Computed values

Compound & Symmetry & Case & Theory & Remark & Result \\
\hline
(Si, Ti):ZrO2, antipolar orthorhombic Pbca, Si/(all cations) = 6.25%, Ti/(all cations) = 6.25% & - & fully relaxed, single Zr28Si2Ti2O64 SQS & r2SCAN+rVV10 & - & average QTAIM atomic charge of Si 3.28 e; average QTAIM atomic charge of Zr 2.69 e; average QTAIM atomic charge of Ti 2.34 e; average QTAIM atomic charge of O -1.35 e \\
zinc-blende InP & F-43m & C on P's site next to a vacancy of P, charge +1, spin 1/2, about Cs symmetry, nucleus: In with 4 P at 2.55 to 2.60 Å, 8.4 Å from the atom with the most spin, mean of 2 alike & DD-PBE0 on HSE06 geometries & this charge is never the stable one & spin density integrated over the atom's Voronoi cell 0.005 electrons \\
GaN & - & (As_N–P_N) defect complex, charge +1, C1 symmetry, local vibrational mode: the highest of 3, in a phonon gap & RPBE at r2SCAN's lattice & its lab check passed, but had no case like this & wave number within the harmonic approximation 472 1/cm \\
cubic Y2O3 & - & (v_O–v_Y) defect complex, charge -2, spin 1/2, on the Y site with 6 O at a mean 2.28 Å, about C1 symmetry, nucleus: O with 4 Y at 2.23 to 2.38 Å, 2.25 Å from the atom with the most spin & DD-PBE0 on HSE06 geometries & the sign means little, as η is near 1 & nuclear quadrupole coupling constant of ¹⁷O -0.80 MHz \\